First-principles data

Compound & Method & Nearest-neighbor N distance at the saddle point of the minimum-barrier hop [Å] & Vertical distance above the clean surface's outermost atom at the saddle of the minimum-barrier hop [Å] & net atomic charge from Bader analysis at the saddle of the easiest hop [e] & Absolute Hirshfeld spin moment of the adatom at the saddle point of the easiest hop [Bohr magnetons] \\
\hline
a single Ru adatom on monolayer h-BN under 1.5% of biaxial tension & r2SCAN+rVV10 & 2.16 & 2.02 & 0.18 & 1.86 \\